InNi9Sb2 in P4/mmm; DFT-r2SCAN; volumetric mass density 9.77 g/cm^3; energy relative to the most stable decomposition products 36 meV per atom; energy of cohesion 4.18 eV per atom; total DOS at the Fermi energy 0.36 per eV per atom
CuHfPd in I4mm; DFT-r2SCAN; volumetric mass density 12.13 g/cm^3; energy relative to the most stable decomposition products -14 meV per atom; energy of cohesion 5.33 eV per atom; total DOS at the Fermi energy 0.36 per eV per atom
GeMnNa in P4/nmm; DFT-r2SCAN; volumetric mass density 3.84 g/cm^3; energy relative to the most stable decomposition products -19 meV per atom; energy of cohesion 2.91 eV per atom; total DOS at the Fermi energy 0.39 per eV per atom
Co2PtTe6 in P-31m; DFT-PBEsol; volumetric mass density 8.83 g/cm^3; energy relative to the most stable decomposition products 10 meV per atom; total DOS at the Fermi energy 0.45 per eV per atom